First-principles data

MgPd$_{14}$In (P4/mmm), neutral In antisite on the Pd site (site 4 of 5), 32-atom cell / DFT-LDA / average DOS within approximately ±0.4 eV of the Fermi level: 1.123 states/eV per atom
L10 VPt / DFT (PBEsol) / average DOS within approximately ±0.4 eV of the Fermi level: 0.820 states/eV per atom
V$_{7}$Ni$_{6}$ (R-3m), vanadium-site Fe (6-fold site), 1 in 28 / HSE12s / average DOS within approximately ±0.4 eV of the Fermi level: 0.727 states/eV per atom
bct indium, substitutional Hg, 1 in 32 / r2SCAN+SOC / average DOS within approximately ±0.4 eV of the Fermi level: 0.402 states/eV per atom
Ca$_{2}$Pt$_{3}$AuGe$_{4}$ (P-4m2), neutral B interstitial, 30-atom cell / OFR2 / average DOS within approximately ±0.4 eV of the Fermi level: 0.411 states/eV per atom
IrAl$_{3}$ (P6$_{3}$/mmc), Ir-site Cd, 25% Cd / HISS (remark: doubtful: the cells may differ in a second way, such as a distortion that only some of them made, so their differences needn't come from the stated change) / average DOS within approximately ±0.4 eV of the Fermi level: 0.197 states/eV per atom
MgPt12Ga3 (P4/mmm), neutral Pt-on-Ga antisite (site 2 of 2), 32-atom cell / r2SCAN+SOC / average DOS within approximately ±0.4 eV of the Fermi level: 0.720 states/eV per atom
diiron boride (I4/mcm), Fe-site Ru, 1 in 16 / HSE06 hybrid DFT / average DOS within approximately ±0.4 eV of the Fermi level: 0.275 states/eV per atom / DOS spin polarization near E$_{F}$: -23.46 % / net spin magnetisation per cell: 39.95 μ_B / highest spin magnetic moment among all atomic sites: 2.942 μ_B
Sr$_{2}$MgIr$_{4}$Sb$_{3}$ (C222) / HSEsol / average DOS within approximately ±0.4 eV of the Fermi level: 0.388 states/eV per atom
Y$_{3}$NiGa$_{3}$Si$_{2}$ (P31m), neutral Si antisite on the Ga site, 27-atom cell / HSE06 hybrid DFT / average DOS within approximately ±0.4 eV of the Fermi level: 0.361 states/eV per atom
Mg$_{4}$IrNiIn$_{2}$ (P-6m2) / WC / average DOS within approximately ±0.4 eV of the Fermi level: 0.495 states/eV per atom
Co$_{8}$PdPtNi$_{4}$ (Pm) / DFT (PBEsol) / average DOS within approximately ±0.4 eV of the Fermi level: 1.173 states/eV per atom / DOS spin polarization near E$_{F}$: -66.27 % / highest spin magnetic moment among all atomic sites: 1.770 μ_B / mixing energy relative to Co$_{4}$PtNi$_{2}$ and Co$_{4}$PdNi$_{2}$ in the R3m structure: -2.019 meV atom⁻¹
Hf$_{2}$Ta$_{2}$C$_{3}$N (Pmmm) / HSE06 hybrid DFT / average DOS within approximately ±0.4 eV of the Fermi level: 0.184 states/eV per atom
BaMgGa4 (P6/mmm) / r2SCAN meta-GGA / average DOS within approximately ±0.4 eV of the Fermi level: 0.439 states/eV per atom
YbNi$_{2}$Si$_{2}$ (I4/mmm), neutral Yb-site vacancy, 25-atom cell / HISS / average DOS within approximately ±0.4 eV of the Fermi level: 0.454 states/eV per atom
V13Pd3 (Amm2), neutral Pd-on-V antisite (site 2 of 7), 32-atom cell / DFT (PBEsol) / average DOS within approximately ±0.4 eV of the Fermi level: 0.977 states/eV per atom
Heusler NbCo$_{2}$Al (Fm-3m), neutral Al antisite on the Nb site, 32-atom cell / r2SCAN meta-GGA / average DOS within approximately ±0.4 eV of the Fermi level: 0.297 states/eV per atom / DOS spin polarization near E$_{F}$: 80.24 % / net spin magnetisation per cell: 14 μ_B / highest spin magnetic moment among all atomic sites: 1.170 μ_B
titanium disilicide (C2/c), Si-site Mo (12-fold site), 1 in 20 / r2SCAN meta-GGA / average DOS within approximately ±0.4 eV of the Fermi level: 0.354 states/eV per atom
SrMn$_{2}$SiGe (Cmcm) / DFT (PBEsol) (remark: doubtful: it relaxed to a cell whose proportions differ from the given one's by over 8%) / average DOS within approximately ±0.4 eV of the Fermi level: 0.616 states/eV per atom / DOS spin polarization near E$_{F}$: -34.52 % / Hill-averaged shear modulus G$_{H}$: 57.67 GPa / polycrystalline Young's modulus (Hill): 139.1 GPa / maximum phonon frequency at Γ (simulation cell): 371.5 cm^-1 / highest spin magnetic moment among all atomic sites: 2.060 μ_B
hexagonal copper(I) phosphide / DFT-LDA / average DOS within approximately ±0.4 eV of the Fermi level: 0.145 states/eV per atom
Ta$_{2}$W$_{2}$S$_{7}$Te (P3m1), W-site Nb (next to 3 S and 3 Te), 1 in 8 / r2SCAN+D3(BJ) (remark: doubtful: the cells may differ in a second way, such as a distortion that only some of them made, so their differences needn't come from the stated change) / average DOS within approximately ±0.4 eV of the Fermi level: 0.452 states/eV per atom
FeCo$_{2}$NiB$_{4}$ (Pm), Fe-site Al, 1 in 4 / HSE06 hybrid DFT / average DOS within approximately ±0.4 eV of the Fermi level: 0.219 states/eV per atom
Pd$_{2}$AgSn (Fm-3m), Pd-site Ni, 12.5% Ni / MS-PBEl / average DOS within approximately ±0.4 eV of the Fermi level: 0.420 states/eV per atom
YRuZn$_{2}$ (I4/mmm) / HSE06 hybrid DFT / average DOS within approximately ±0.4 eV of the Fermi level: 0.281 states/eV per atom